Task: estimate the HSE result for a neutral La interstitial in La2RuAgC in P4/mmm (30-atom cell, from the pure elements) (remark: doubtful: it includes the strain energy of another functional's geometry).
Answer: formation enthalpy 4.60 eV

Task: estimate the GGA-PBEsol result for RhPdAgIn in No. 216.
Answer: elastic stiffness c44 96.85 GPa, Poisson's ratio (Hill) 0.351, vL (polycrystal) 4.611 km/s, polycrystalline transverse sound velocity 2.207 km/s and elastic-constant Debye temperature TD 294.0 K

Q: What does rVV10 give for MoWVSnS8 in No. 8?
A: The DOS near EF (about ±0.4 eV) is 0.273 states/eV per atom, the spin polarization P close to the Fermi level is 25.06 %, the maximum local spin moment is 1.024 μ_B and the ΔH_mix relative to W2VSnS8 (Imm2) and Mo2VSnS8 (Imm2) is -1.539 meV/atom.

Q: What does HSE give for Lu substituting for Ba in Ba3NiO4 in R-3c (1 in 12)?
A: The calculated ε(lowest unoccupied) − ε(highest occupied) is 2.300 eV, the total magnetization of the cell is 7 μ_B and the maximum local spin moment is 1.532 μ_B.

Task: estimate the N12 result for a BaPdNiZn(11-20) slab in No. 160 (8.6 Å thin film).
Answer: work function Φ 2.59 eV

Task: estimate the r²SCAN result for a β-RbCO2(010) slab (11.3 Å thin film).
Answer: avg. NN distance rNN 1.656 Å, distance between the top and bottom atomic planes of the slab 9.591 Å and smallest interatomic separation 1.222 Å

Task: estimate the LDA result for Ni in Fm-3m.
Answer: net magnetization 0.58 μB/atom
When it is measured, the saturation moment per atom is 0.606 μB (extrapolated to 0 K).

Q: What does PET-OMat-S (machine-learned potential) give for SrPdCuAsSb in P4/nmm?
A: The formation energy from the elements is -0.62 eV/atom.

Q: What does vdW-DF-C09 give for LiC2HO2 in No. 2?
A: The calculated lowest direct band-gap energy E_dir is 2.741 eV.

Q: What does LDA give for a Bi2InS4Cl(010) slab in No. 12 (7.8 Å thin film)?
A: The CBM depth below vacuum is 4.14 eV.

Q: What does r2SCAN+SOC give for a BaCuZn2(11-20) slab in No. 166 (8.5 Å thin film)?
A: The work function Φ is 2.78 eV.

Q: What does mBEEF give for a FrCdI3(001) slab in No. 12 (12.2 Å thin film)?
A: The ionization energy is 6.50 eV.

Task: estimate the SCAN+rVV10 result for a slab cut parallel to the (100) plane of ScGeTe (≈10-Å-thick layer with the outermost Te substituted by Se, indices in the ordered crystal's lattice basis) (remark: doubtful).
Answer: DOS near EF (about ±0.2 eV) 0.321 states/eV per atom

Task: estimate the PET-OMat-S (machine-learned potential) result for a neutral native Sn interstitial (Sn_i) in CaY2SnN in No. 123 (relative to the pure elements, supercell of 30 atoms).
Answer: formation enthalpy 2.13 eV

Task: estimate the HISS result for a Ca2MgS3(11-20) slab in No. 164 (9.7 Å thin film).
Answer: calculated lowest direct band-gap energy E_dir 3.446 eV

Task: estimate the PET-OMAD-S (machine-learned potential) result for a Sc6SiS5(010) slab in No. 12 (5.5 Å thin film).
Answer: γ_surf 1.23 J/m²